Within rev-vdW-DF2//r²SCAN+rVV10, the etch step (*O)Si(OH)3 + H2O(g) → *OH + Si(OH)4(g) (H2O breaking the last Si-O back bond, with a neighbouring group of the surface as the proton's relay; once the site has reacted with 1 H2O) on amorphous SiO2 with 4.1 OH per nm² (at a site where one Si atom starts bonded to O at 1.61, O at 1.62, O at 1.63, O at 1.64 Å, 1.45 nm² cell) (remark: r2SCAN+rVV10 missed its lab check on barriers; a higher saddle may lie on the way; one patch of a glass that a learned potential made; one site of one small amorphous model; the surface is metastable, as it has a lower form) is found to have an intrinsic activation energy (relative to the adsorbed reactant) of 1.31 eV and an overall energy barrier, desorption included (largest energy rise from any state to any later state) of 1.45 eV.